Q: What does PET-OMat-S+D3(BJ) (machine-learned potential) give for CdHgSTe [P3m1, No. 156]?
A: The ΔEf is -0.3 eV atom⁻¹.

Q: What does PW91 give for lanthanum scandium oxide [P3m1, No. 156]?
A: The ΔEf is -3.4 eV atom⁻¹.

Q: What does PET-MAD-S 1.6 (machine-learned potential) give for zirconium monosilicide [P63/mmc, No. 194]?
A: The ΔEf is -0.3 eV atom⁻¹.
In experiments on ZrSi (FeB type, Pnma), the formation enthalpy is -37 kcal/mol (298 K).

Task: estimate the rVV10 result for Ge2BiSbS5 [R3m].
Answer: ΔEf -0.4 eV atom⁻¹

Q: What does SevenNet-0 (machine-learned potential) give for Mg2GeSiO6 [Cc, No. 9]?
A: The ΔEf is -2.5 eV atom⁻¹.

Task: estimate the MACE-MPA-0 (machine-learned potential) result for Sn3GeO8 [P2].
Answer: ΔEf -1.8 eV atom⁻¹

Q: What does MACE-MPA-0 (machine-learned potential) give for FeSbS4 [Cmmm, No. 65]?
A: The ΔEf is -0.1 eV atom⁻¹.

Task: estimate the LDA result for ZnPbS2 [R-3m, No. 166] (remark: doubtful: it includes the strain energy of another functional's geometry).
Answer: ΔEf -0.6 eV atom⁻¹

Task: estimate the PET-OMAD-S (machine-learned potential) result for La2CuAl [P4/mmm] (remark: doubtful: it relaxed to a cell whose proportions differ from the given one's by over 8%).
Answer: ΔEf -0.3 eV atom⁻¹

Task: estimate the PBE result for CaPbTi2O6 [P4/mmm, No. 123] (remark: doubtful: it includes the strain energy of another functional's geometry).
Answer: ΔEf -2.7 eV atom⁻¹

Task: estimate the PET-OMat-S (machine-learned potential) result for TiMo3CN3 [P3m1].
Answer: ΔEf -0.6 eV atom⁻¹

Task: estimate the PBEsol result for TaRu3 [R-3m, No. 166] (remark: doubtful: it includes the strain energy of another functional's geometry).
Answer: ΔEf -0.2 eV atom⁻¹